compound; case; theory; centre-to-ligand Lu–C distance [Å]; smallest angle between two Lu–C bonds at the same Lu atom [deg]; largest ∠C–Lu–C [deg]
gaseous LuMe3; name: trimethyllutetium; ωB97X-D3(BJ); 2.300; 114; 115